First-principles data

| Compound | System | Functional | Remark | Result |
|---|---|---|---|---|
| SnCl3 + rearranged NSi2H6⁺ + 2e⁻ channel in the electron ionization of gas-phase SnCl3(NSi2H6) | - | r²SCAN-D4//ωB97X-D3(BJ) | not checked against measurements | thermochemical onset at 0 K 9.01 eV |
| amorphous InGaZnO4 cooled from the melt at 3 K/ps | O atom (bonded to 2 Ga and 2 Zn; 2.78 Å from the defect) at an O vacancy holding two H (charge +2; as one H on metal and a hydroxyl; the missing O was bonded to 1 In, 1 Ga and 2 Zn; nearest metals Ga at 1.9 Å, Zn at 2.1 Å, Zn at 2.5 Å, In at 2.6 Å and Ga at 3.5 Å) | r2SCAN | such values missed their lab check; a learned potential made the glass; includes a lasting rearrangement of the glass | electric quadrupole coupling constant C_Q of the O-17 nucleus 4.70 MHz; asymmetry parameter η of the electric field gradient tensor 0.16 |